At the RPBE on rescaled r2SCAN geometries level, the Al-Al pair (Al on Ir's site) in Ir [Fm-3m] (108-site supercell) (remark: the same calculation in r2SCAN missed its lab check on indium's pairs in Cu and Ag) shows a binding energy Eb in the most energetically favorable arrangement identified (positive values indicate attraction) of -0.050 eV.